crystal & symmetry & functional & V/N [A^3/atom] \\
\hline
GaMn₂Ta & P4/mmm, No. 123 & SCAN & 13 \\
H₆IrKLi₂ & P3̄m1, No. 164 & SG4 & 13 \\